ωB97X-D3(BJ) run on the reactant complex of the gas-phase abstraction Pt(CH3)3Cp + H → Pt(CH2)(CH3)2Cp + H2, doublet finished: S − ΣS(free reactants) at 298 K, 1 bar = -61.1 J/(mol K), Σq_Hirshfeld (atoms of reactant 1) = -0.02 e, sum of atomic spin populations over the first reactant = 0.02
ωB97X-D3(BJ) run on pre-reaction complex of the gas-phase protolysis TaCl5 + CH3CH(CH3)OH → Ta(CH3CH(CH3)O)Cl4 + HCl, singlet finished: S − ΣS(free reactants) at 298 K, 1 bar = -163.1 J/(mol K), Σq_Hirshfeld (atoms of reactant 1) = -0.25 e
ωB97X-D3(BJ) run on pre-reaction complex of the gas-phase ligand exchange PtF6 + Si2H6 → PtHF5 + SiH3SiH2F, triplet finished: S − ΣS(free reactants) at 298 K, 1 bar = -101.0 J/(mol K), Σq_Hirshfeld (atoms of reactant 1) = -0.36 e, sum of atomic spin populations over the first reactant = 1.03
ωB97X-D3(BJ) run on post-reaction complex for the gas-phase ligand metathesis RhF6 + AlCl3 → RhClF5 + AlCl2F, quartet finished: S − ΣS(free reactants) at 298 K, 1 bar = -137.3 J/(mol K), F–Al bond length (additional bond between the reactants) = 1.77 Å, Mayer bond order of the additional F–Al bond between the two reactants = 0.67, Σq_Hirshfeld (atoms of reactant 1) = -0.37 e, sum of atomic spin populations over the first reactant = 1.98
ωB97X-D3(BJ) run on reactant complex of the gas-phase reaction Hf(CH3)2Cp2 + Si(OH)(OSiH3)3 → Hf(OSi(OSiH3)3)(CH3)2Cp + CpH, singlet; second reactant: a molecular model of a lone silanol; surface modeled: silica finished: S − ΣS(free reactants) at 298 K, 1 bar = -198.9 J/(mol K), Σq_Hirshfeld (atoms of reactant 1) = 0.06 e
ωB97X-D3(BJ) run on reactant complex of the gas-phase insertion Si(CH3)3(N(CH3)2) + SiCl2 → CH3N(CH3)Si(CH3)2SiCl2CH3, singlet finished: S − ΣS(free reactants) at 298 K, 1 bar = -202.7 J/(mol K), N–Si bond length (additional bond between the reactants) = 2.05 Å, Mayer bond order of the additional N–Si bond between the two reactants = 0.58, Σq_Hirshfeld (atoms of reactant 1) = 0.31 e
ωB97X-D3(BJ) (ωB97X-V for some structures) run on intermediate minimum on the potential energy surface for the gas-phase ligand exchange WOF4 + Al(CH3)3 → WO(CH3)F3 + Al(CH3)2F, singlet, with both the old and the new bonds finished: S − ΣS(free reactants) at 298 K, 1 bar = -169.2 J/(mol K)
ωB97X-D3(BJ) run on intermediate minimum on the potential energy surface for the gas-phase ligand exchange WOCl4 + AlH3 → WH(O)Cl3 + AlH2Cl, singlet, with both the old and the new bonds finished: S − ΣS(free reactants) at 298 K, 1 bar = -146.7 J/(mol K), W–Al bond length (additional bond between the reactants) = 3.09 Å, Mayer bond order of the additional W–Al bond between the two reactants = 0.19, Σq_Hirshfeld (atoms of reactant 1) = 0.11 e
ωB97X-D3(BJ) run on reactant complex of the gas-phase protolysis Nb((CH3)3CN)(N(CH3)2)3 + HCOOH → Nb((CH3)3CN)(N(CH3)2)2(HCOO) + HN(CH3)2, singlet finished: S − ΣS(free reactants) at 298 K, 1 bar = -160.8 J/(mol K), Σq_Hirshfeld (atoms of reactant 1) = 0.14 e
ωB97X-D3(BJ) run on an intermediate of the gas-phase ligand exchange RhCl(CO)2 + Zn(C2H5)2 → Rh(C2H5)(CO)2 + Zn(C2H5)Cl, singlet, with both the old and the new bonds finished: S − ΣS(free reactants) at 298 K, 1 bar = -189.7 J/(mol K), Rh–Zn bond length (additional bond between the reactants) = 2.50 Å, Mayer bond order of the additional Rh–Zn bond between the two reactants = 0.25, Σq_Hirshfeld (atoms of reactant 1) = -0.07 e
ωB97X-D3(BJ) run on pre-reaction complex of the gas-phase ligand exchange ZrCl4 + Zn(C2H5)2 → Zr(C2H5)Cl3 + Zn(C2H5)Cl, singlet finished: S − ΣS(free reactants) at 298 K, 1 bar = -170.8 J/(mol K), Cl–Zn bond length (additional bond between the reactants) = 2.77 Å, Mayer bond order of the additional Cl–Zn bond between the two reactants = 0.15, Σq_Hirshfeld (atoms of reactant 1) = -0.13 e
ωB97X-D3(BJ) run on complex between the products RhI(CO)2 and CH3CHCH2 of the gas-phase Rh(CH2CHCH2)(CO)2 + HI protolysis, singlet finished: S − ΣS(free reactants) at 298 K, 1 bar = -132.0 J/(mol K), Σq_Hirshfeld (atoms of reactant 1) = 0.24 e
ωB97X-D3(BJ) run on product complex of the gas-phase reaction Si(CH3)2(N(CH3)2)2 + Si(O)(OSiH3)3 → Si(CH2)(CH3)(N(CH3)2)2 + Si(OH)(OSiH3)3, doublet; second reactant: a molecular model of a non-bridging oxygen, which is an Si-O radical; surface modeled: silica finished: S − ΣS(free reactants) at 298 K, 1 bar = -218.5 J/(mol K), Σq_Hirshfeld (atoms of reactant 1) = 0.31 e, sum of atomic spin populations over the first reactant = 0.97
ωB97X-D3(BJ) run on intermediate local minimum on the potential energy surface for the gas-phase addition MoOCl4 + BCl3 → Mo(BCl2O)Cl5, singlet, with both the old and the new bonds finished: S − ΣS(free reactants) at 298 K, 1 bar = -175.7 J/(mol K), Σq_Hirshfeld (atoms of reactant 1) = 0.16 e
ωB97X-D3(BJ) run on intermediate minimum on the potential energy surface for the gas-phase ligand exchange Al(CH3)2Cl + AlH3 → AlH(CH3)2 + AlH2Cl, singlet, with both the old and the new bonds finished: S − ΣS(free reactants) at 298 K, 1 bar = -155.3 J/(mol K), r(Al–Al) for the extra bond between the two reactant fragments = 2.81 Å, MBO of the additional inter-reactant Al–Al bond = 0.19, Σq_Hirshfeld (atoms of reactant 1) = 0.05 e
ωB97X-D3(BJ) run on the reactant complex of the gas-phase reaction HfI4 + Si(O)(OSiH3)2 → Hf(OSiI(OSiH3)2)I3, singlet; second reactant: a molecular model of a silanone, which is an Si=O; surface modeled: silica finished: S − ΣS(free reactants) at 298 K, 1 bar = -206.4 J/(mol K), Hf–Si bond length (additional bond between the reactants) = 3.51 Å, Mayer bond order of the additional Hf–Si bond between the two reactants = 0.13, Hf–H bond length (additional bond between the reactants) = 2.20 Å, Mayer bond order of the additional Hf–H bond between the two reactants = 0.21, Hf–O bond length (additional bond between the reactants) = 2.16 Å
ωB97X-D3(BJ) run on reactant complex of the gas-phase abstraction Ir(MeCp)(cod) + OH → Ir(cyclo[C(CH2)CHCHCHCH])(cod) + H2O, doublet; cod: 1,5-cyclooctadiene finished: S − ΣS(free reactants) at 298 K, 1 bar = -138.5 J/(mol K), Ir–O bond length (additional bond between the reactants) = 2.14 Å, Mayer bond order of the additional Ir–O bond between the two reactants = 0.70, Σq_Hirshfeld (atoms of reactant 1) = 0.29 e, sum of atomic spin populations over the first reactant = 0.83
ωB97X-D3(BJ) run on reactant complex (RC) of the oxidative addition RhCl(PF3)(g) + N2H4(g) → Rh(NH2)2Cl(PF3)(g), triplet finished: S − ΣS(free reactants) at 298 K, 1 bar = -146.9 J/(mol K), Σq_Hirshfeld (atoms of reactant 1) = -0.17 e, sum of atomic spin populations over the first reactant = 1.89
ωB97X-D3(BJ) run on post-reaction complex for the gas-phase ligand metathesis TaI5 + AlCl3 → TaClI4 + AlCl2I, singlet finished: S − ΣS(free reactants) at 298 K, 1 bar = -176.9 J/(mol K), Ta–Cl bond length (additional bond between the reactants) = 2.60 Å, Mayer bond order of the additional Ta–Cl bond between the two reactants = 0.52, Σq_Hirshfeld (atoms of reactant 1) = 0.05 e
ωB97X-D3(BJ) run on an intermediate of the gas-phase ligand exchange MoO2Br2 + BH3 → MoH(O)2Br + BH2Br, singlet, whose only reacting bonds are the old Mo-Br and the new Mo-H, off the path finished: S − ΣS(free reactants) at 298 K, 1 bar = -129.2 J/(mol K), O–B bond length (additional bond between the reactants) = 1.36 Å, Mayer bond order of the additional O–B bond between the two reactants = 1.12, Σq_Hirshfeld (atoms of reactant 1) = -0.08 e
ωB97X-D3(BJ) run on product complex of the gas-phase protolysis WH2Cp2 + HI → WH2CpI + CpH, singlet finished: S − ΣS(free reactants) at 298 K, 1 bar = -145.9 J/(mol K), Σq_Hirshfeld (atoms of reactant 1) = 0.22 e
ωB97X-D3(BJ) run on reactant complex of the gas-phase ligand exchange Rh(acac)3 + BH3 → RhH(acac)2 + BH2OC(CH3)(CHC(CH3)(O)), singlet; acac: acetylacetonate finished: S − ΣS(free reactants) at 298 K, 1 bar = -147.5 J/(mol K), Σq_Hirshfeld (atoms of reactant 1) = 0.38 e
ωB97X-D3(BJ) run on the reactant complex of the gas-phase ligand exchange TaCl5 + Al(C2H5)3 → Ta(C2H5)Cl4 + Al(C2H5)2Cl, singlet finished: S − ΣS(free reactants) at 298 K, 1 bar = -183.4 J/(mol K), length of the shorter additional bond between the reactants (Ta-H) = 2.26 Å, MBO(Ta–H) for the shorter additional inter-reactant bond = 0.13, tantalum–hydrogen interatomic distance (longer additional reactant–reactant bond) = 2.27 Å, bond order (Mayer) of the longer extra tantalum–hydrogen bond joining the two reactants = 0.13, Σq_Hirshfeld (atoms of reactant 1) = 0.09 e
ωB97X-D3(BJ) run on intermediate minimum on the potential energy surface for the gas-phase ligand exchange ZrCl4 + AlI3 → ZrCl3I + AlClI2, singlet, with both the old and the new bonds finished: S − ΣS(free reactants) at 298 K, 1 bar = -158.8 J/(mol K), Σq_Hirshfeld (atoms of reactant 1) = -0.02 e
ωB97X-D3(BJ) run on product complex of the gas-phase protolysis Ni(CH2CHCH2)Cp + HI → Ni(CH2CHCH2)I + CpH, singlet finished: S − ΣS(free reactants) at 298 K, 1 bar = -136.1 J/(mol K), Σq_Hirshfeld (atoms of reactant 1) = 0.25 e
ωB97X-D3(BJ) run on reactant-side complex along the gas-phase abstraction path from Al(CH3)2Cl + SiCl3 to Al(CH3)2 + SiCl4, doublet finished: S − ΣS(free reactants) at 298 K, 1 bar = -162.3 J/(mol K), Al–Cl bond length (additional bond between the reactants) = 2.52 Å, Mayer bond order of the additional Al–Cl bond between the two reactants = 0.35, Σq_Hirshfeld (atoms of reactant 1) = -0.13 e, sum of atomic spin populations over the first reactant = 0.10
ωB97X-D3(BJ) run on pre-reaction complex of the gas-phase reaction HfCl4 + SiF(OSiH3)3 → HfCl3F + SiCl(OSiH3)3, singlet; second reactant: a molecular model of a fluoride; surface modeled: silica finished: S − ΣS(free reactants) at 298 K, 1 bar = -168.2 J/(mol K), Σq_Hirshfeld (atoms of reactant 1) = -0.09 e
ωB97X-D3(BJ) run on intermediate minimum on the potential energy surface for the gas-phase ligand exchange MoI4 + AlCl3 → MoClI3 + AlCl2I, triplet, with both the old and the new bonds finished: S − ΣS(free reactants) at 298 K, 1 bar = -158.3 J/(mol K), Σq_Hirshfeld (atoms of reactant 1) = 0.18 e, sum of atomic spin populations over the first reactant = 1.94
ωB97X-D3(BJ) run on post-reaction complex for the gas-phase ligand metathesis NbF5 + Al(CH3)2Cl → NbClF4 + Al(CH3)2F, singlet finished: S − ΣS(free reactants) at 298 K, 1 bar = -180.8 J/(mol K), F–Al bond length (additional bond between the reactants) = 1.86 Å, Mayer bond order of the additional F–Al bond between the two reactants = 0.51, Σq_Hirshfeld (atoms of reactant 1) = -0.04 e
ωB97X-D3(BJ) run on reactant complex of the gas-phase ligand exchange MoHCp(CO)3 + AlH3 → MoH2(CO)3 + AlH2Cp, singlet finished: S − ΣS(free reactants) at 298 K, 1 bar = -140.1 J/(mol K), Mo–Al bond length (additional bond between the reactants) = 3.25 Å, Mayer bond order of the additional Mo–Al bond between the two reactants = 0.21, H–Al bond length (additional bond between the reactants) = 1.87 Å, Mayer bond order of the additional H–Al bond between the two reactants = 0.23, Σq_Hirshfeld (atoms of reactant 1) = 0.30 e
ωB97X-D3(BJ) run on gas-phase adduct of SiH2Cl2 with N2H4 preceding protonolysis to SiHCl2NHNH2 and H2, singlet finished: S − ΣS(free reactants) at 298 K, 1 bar = -147.7 J/(mol K), Σq_Hirshfeld (atoms of reactant 1) = -0.21 e
ωB97X-D3(BJ) run on intermediate minimum on the potential energy surface for the gas-phase ligand exchange TaBr5 + Al(CH3)2Cl → TaBr4Cl + Al(CH3)2Br, singlet, with both the old and the new bonds finished: S − ΣS(free reactants) at 298 K, 1 bar = -183.5 J/(mol K), Σq_Hirshfeld (atoms of reactant 1) = 0.03 e